At the optB88-vdW//rev-vdW-DF2 level, SiH3SiH2* on Cl-precovered Rh(111), 4.0 Cl nm⁻² (slab cell with a surface area of 1.01 nm²) (remark: the same calculation in rev-vdW-DF2 missed its lab check on clean surfaces; a bond is so stretched that an adsorbate may be little more than its pieces; an adsorbed state may be short-lived) shows an energy of formation from SiH4(g) and H2(g) of -3.09 eV.
According to DFT (r2SCAN), a Ga atom (neighbours O at 1.83, 1.84 and 1.85 Å; H at 1.59 Å; nearest metal Zn at 2.96 Å; 1.59 Å from the defect) at an O vacancy holding one H (charge -1; as H on metal; the missing O was bonded to 1 In, 2 Ga and 1 Zn; nearest metals Ga at 1.9 Å, Ga at 2.2 Å, In at 2.3 Å, Ga at 2.9 Å and Zn at 3.0 Å) in low-density amorphous InGaZnO4 (4.75 g/cm³) (remark: such values missed their lab check; a learned potential made the glass; metals trap two of the electrons, and in HSE06 such forms are almost never as stable as charge +1) has a ⁷¹Ga quadrupole coupling constant (C_Q) of 8.1 MHz and an asymmetry parameter of the nuclear quadrupole interaction of 0.25.
According to DD-r2SCAN, As on O's site in monoclinic HfO2 (P21/c) (on the O site with 4 Hf neighbours at a mean 2.20 Å, net spin 1 μB at charge +4 and 0 μB at charge +3) (remark: it has rearranged away from the named sites; one charge is never the lowest (negative U); an unsure charge correction; the host also self-traps holes; such barriers missed their lab check, and real ones can be far lower) has an E_b,p (classical, CC diagram, q = +3 before capture) of 0.30 eV and a Marcus hole-capture barrier, q = +3 of 0.26 eV.
At the LAK on r2SCAN geometries level, an O atom (bonded to 2 In and 2 Ga; 3.67 Å from the defect) at interstitial H (charge -1; as a hydroxyl; nearest metals In at 2.6 Å, In at 2.7 Å, Ga at 2.9 Å, Ga at 3.0 Å and Ga at 3.2 Å) in amorphous In-Ga-O with In:Ga = 1:2 (remark: such values missed their lab check; a learned potential made the glass; metals trap two of the electrons, and in HSE06 such forms are almost never as stable as charge +1; includes a lasting rearrangement of the glass) shows a C_Q(¹⁷O) of -1.53 MHz.
According to PBE0-D3(BJ)//ωB97X-D3(BJ), the gas-phase dissociative ionization e⁻ + ZrCp(NH2)2 → Zr(NH2)2 + Cp⁺ + 2 e⁻ (remark: not checked against measurements; a ground state's spin is unsure) has a 0 K thermochemical limit for the reaction of 12.78 eV.
At the r2SCAN ΔSCF on r2SCAN+rVV10 geometries level, an F atom (in CHF2; bonded to C; one of 2 alike) of reacted CF2 (turned into CHF2 (with H from the slab, on Si)) on Si(100)-(2×1), with one H on each dimer atom (coverage 0.85 per nm²) (remark: other products may be lower) shows an E_B(F 1s) (adsorbate-free surface E_vac = 0, calibrated to one experimental line) of 691.27 eV.
At the ωB97M-V//PBE0-D3(BJ) level, the gas-phase reaction LaEt3 + NH3 → LaEt2(NH2) + C2H6 (remark: not checked against measurements) shows a ΔH_rxn at 298 K of -111.8 kJ/mol, a Δ_rG (298 K, 1 bar) of -117 kJ/mol, a Δ_rG (500 K, 1 bar) of -121 kJ/mol and a Δ_rG (700 K, 1 bar) of -125 kJ/mol.
At the transition-state theory on r2SCAN+rVV10 level, tetrakis(dimethylamido)hafnium adsorbed on a full inhibitor layer of butanethiol (bound by BuSH + OH* → C4H9S* + H2O; 2.7 per nm²), less one molecule per cell, on amorphous TiO2 film surface with an areal OH density of 4.1/nm² (in-plane cell area 1.46 nm²) (remark: not checked against measurements; one patch of a glass that a learned potential made; with estimated vibrations) shows a molecular desorption activation energy from the local Arrhenius slope at 250 °C of 1.85 eV, a log10 of the prefactor of molecular desorption in s⁻¹ at 250 °C of 23.0, a log10 of the molecular desorption rate constant in s⁻¹ at 150 °C of 0.9, a log10 of the molecular desorption rate constant in s⁻¹ at 250 °C of 5.1 and a log10 of the molecular desorption rate constant in s⁻¹ at 350 °C of 8.0.
At the PBEsol ΔSCF on r2SCAN+rVV10 geometries level, a surface Al atom (bonded to 9 Al, and to Mo of the adsorbate; level with the adsorbate-free surface's top heavy atom) beside the adsorbed product of the step MoOCl4 → MoOCl3* + Cl* on clean Al(111) surface (areal coverage of 0.91 per square nanometer) (remark: its lab check passed, but had no case like this; the product may have lower forms) shows an Al 2p3/2 core-electron binding energy (CEBE) from E_F on a scale anchored to one measured line of 72.45 eV and an Al 2p3/2 CLS relative to the substrate component of -0.19 eV.
According to HSE06 on r2SCAN geometries, an O atom (bonded to 1 In, 1 Ga and 2 Zn at 1.85 to 2.28 Å) in amorphous 4:2:3 indium-gallium-zinc oxide (defect-free, melt-quenched sample 5) (remark: such values missed their lab check; a learned potential made the glass) has a C_Q(¹⁷O) of 2.87 MHz.
At the DFT (r2SCAN) level, S on the O site (SO) in bixbyite indium sesquioxide (Ia-3) (charge state 0) shows an O Bader charge (one atom, 3.3 Å from the defect center) of -1.29 e, an average net Bader charge of 2 oxygen atoms at a distance of 3.4 Å from the defect centre of -1.29 e, an average net Bader charge of 2 oxygen atoms at a distance of 3.6 Å from the defect centre of -1.29 e, an O Bader charge (one atom, 4.3 Å from the defect center) of -1.28 e, an O Bader charge (one atom, 4.4 Å from the defect center) of -1.28 e and an O Bader charge (one atom, 4.5 Å from the defect center) of -1.28 e.
At the DFT (r2SCAN) level, an O atom (bonded to 1 Ga and 2 Zn; 3.04 Å from the defect) at interstitial H (charge +1; as a hydroxyl; nearest metals Zn at 2.5 Å, Zn at 2.5 Å, In at 2.7 Å, Ga at 2.9 Å and Zn at 3.0 Å) in amorphous 1:3:6 indium-gallium-zinc oxide (remark: not checked against measurements; a learned potential made the glass; the structure isn't a minimum in HSE06; without the cell's charged background, about 0.2 eV higher per unit of positive charge; with the core hole its sign may differ) shows an initial-state O 1s core-level shift (CLS) from the mean O binding energy in the defect-free film of -0.03 eV and a change in the atom's initial-state O 1s binding energy on introducing the defect of 0.13 eV.